First-principles data

Formula	Space group	System	Method	Result	experimental value
rock-salt PbSe	Fm-3m	(110) surface, 8.8 Å film	hybrid DFT (HSE06)	calculated energy band gap 1.76 eV	bulk PbSe (cubic, Fm-3m): band gap 0.27 eV (300 K)
rock-salt magnesium sulfide	Fm3̄m, cubic	arsenic-for-sulfur substitution, 3.7% As substitution	DFT (LDA)	total magnetic moment per cell 1 μ_B; largest local magnetic moment (spin contribution) 0.348 μ_B	-